Computed values

Task: estimate the CCSD(T)//ωB97X-D3(BJ) result for the gas-phase dissociative electron attachment e⁻ + NMe2Pr → CH2NMe2 + C2H5⁻ (parent molecule: N,N-dimethylpropylamine) (remark: not checked against measurements).
Answer: thermodynamic energy threshold E$_{thr}$ at 0 K 3.62 eV

Q: What does CCSD(T)//ωB97X-D3(BJ) give for the gas-phase dissociative electron attachment e⁻ + Nb(NEt2) → Nb⁻ + NEt2 (remark: not checked against measurements; an atom's spin-orbit lowering may be too small)?
A: The thermodynamic energy threshold E$_{thr}$ at 0 K is 2.70 eV.